We ran MACE-MPA-0 (machine-learned potential) on SrMn2P2 (space group Fmmm) and found that its average volume per atom is 17.3 A^3/atom.

When tetragonal rhodium zinc germanide (Rh₂ZnGe) (space group P4/mmm, No. 123) is calculated with DFT-PBEsol, the bulk elastic modulus is 205 GPa.

We ran PBEsol+SOC on monoclinic intermetallic Pd₄Au (space group C2/m, No. 12) and found that its D(E) averaged from about 0.2 eV below to about 0.2 eV above E_F is 1.719 states/eV per atom.

When tetragonal intermetallic GdGaAl₃ (space group I4mm, No. 107) is calculated with DFT-HSE06, the calculated bandgap energy is 0.00 eV.

When BaNi2Si (space group Pmmn) is calculated with optB88-vdW, the average volume per atom is 19.9 A^3/atom.

When orthorhombic GePtO₄ (space group Cmmm, No. 65) (constrained to the SnPtO₄ lattice) is calculated with DFT-r2SCAN, the D(E) averaged from about 0.2 eV below to about 0.2 eV above E_F is 0.114 states/eV per atom.

We ran DFT-r2SCAN on NbPd2 (space group Immm) and found that its crystallographic density D_x is 10.87 g/cm^3, its mean nearest-neighbour distance is 2.796 Å, its lattice parameter along the a axis is 2.827 Å, its b lattice parameter is 3.928 Å, its c is 8.415 Å and its mean bond length between the Nb site and its 12 nearest neighbours is 2.803 Å.

We ran MACE-MPA-0+D3(BJ) (machine-learned potential) on PbTiF6 (space group Fm-3m) (+1.5% uniaxial strain along [001]) and found that its strain-induced change in total energy is 1.641 meV atom⁻¹ and its uniaxial stress (tension positive) is 1.614 GPa.